| Compound | Space group | Case | Functional | Remark | Ionization energy [eV] |
|---|---|---|---|---|---|
| InGaS2 | P3m1 | sheet, 2 layers | PBE+D3(BJ) | doubtful | 6.33 |
| (100)-oriented B3NP2 surface | Imm2 | film thickness 9.0 Å | r²SCAN | - | 5.86 |
| (11-20)-oriented In4AlAs2Sb3 surface | R3m | film thickness 4.5 Å | HSEsol | - | 5.42 |
| α-Al2O3 | R-3c | (10-11) surface, 9.9 Å film | GGA-PBE | - | 7.09 |